{"formula": "the gas-phase dissociative electron attachment e⁻ + HfCpBr → HfCp + Br⁻", "xc": "B2GP-PLYP-D3(BJ)//ωB97X-D3(BJ)", "remark": "not checked against measurements; a ground state's spin is unsure; spin-contaminated", "0 K thermochemical threshold energy [eV]": 1.65}
{"formula": "the gas-phase dissociative electron attachment e⁻ + BCl2(NHMe) → BCl(NHMe)⁻ + Cl", "xc": "r2SCAN-D4//ωB97X-D3(BJ)", "remark": "not checked against measurements", "0 K thermochemical threshold energy [eV]": 4.57}
{"formula": "the gas-phase dissociative electron attachment e⁻ + MoCp(OMe) → MoCp⁻ + OCH3", "xc": "B2GP-PLYP-D3(BJ)//ωB97X-D3(BJ)", "remark": "not checked against measurements", "0 K thermochemical threshold energy [eV]": 4.18}
{"formula": "gas-phase dissociative electron attachment e⁻ + furan → C4H3O⁻ (SMILES [c]1ccoc1) + H", "xc": "r2SCAN-D4//ωB97X-D3(BJ)", "remark": "not checked against measurements", "0 K thermochemical threshold energy [eV]": 3.48}
{"formula": "the gas-phase dissociative ionization e⁻ + BCl2(NHMe) → BCl2 + NHMe⁺ (rearranged) + 2 e⁻", "xc": "CCSD(T)//ωB97X-D3(BJ)", "remark": "not checked against measurements", "0 K thermochemical threshold energy [eV]": 11.57}
{"formula": "gas-phase ion-pair process e⁻ + ReO3(OH) → ReO3⁺ + OH⁻ + e⁻", "xc": "ωB97M-V//ωB97X-D3(BJ)", "remark": "not checked against measurements; unsure, as CCSD(T) disagrees", "0 K thermochemical threshold energy [eV]": 13.55}
{"formula": "the gas-phase dissociative electron attachment e⁻ + SiH3(OH) → SiH3⁻ + OH", "xc": "ωB97M-V//ωB97X-D3(BJ)", "remark": "not checked against measurements", "0 K thermochemical threshold energy [eV]": 3.81}
{"formula": "the gas-phase dissociative electron attachment e⁻ + SbMe2 → SbMe⁻ + CH3", "xc": "r2SCAN-D4//ωB97X-D3(BJ)", "remark": "not checked against measurements", "0 K thermochemical threshold energy [eV]": 1.15}
{"formula": "gas-phase dissociative electron attachment e⁻ + GeCl2(NCMe) → GeCl(NCMe) + Cl⁻", "case": "NCMe: acetonitrile", "xc": "r2SCAN-D4//ωB97X-D3(BJ)", "remark": "not checked against measurements", "0 K thermochemical threshold energy [eV]": 0.39}
{"formula": "F-loss channel giving CF3CHCHCF2⁻ in DEA to gaseous CF3CH=CHCF3", "case": "parent molecule: (E)-1,1,1,4,4,4-hexafluoro-2-butene", "xc": "B2GP-PLYP-D3(BJ)//ωB97X-D3(BJ)", "remark": "not checked against measurements", "0 K thermochemical threshold energy [eV]": 3.21}
{"formula": "the gas-phase dissociative electron attachment e⁻ + VI3 → VI2 + I⁻", "xc": "CCSD(T)//ωB97X-D3(BJ)", "remark": "not checked against measurements; some of this molecule's thresholds have a large triples correction", "0 K thermochemical threshold energy [eV]": -0.83}
{"formula": "the gas-phase dissociative ionization e⁻ + SiMe2(SH) → SiMe2⁺ + SH + 2 e⁻", "xc": "PBE0-D3(BJ)//ωB97X-D3(BJ)", "remark": "not checked against measurements", "0 K thermochemical threshold energy [eV]": 10.62}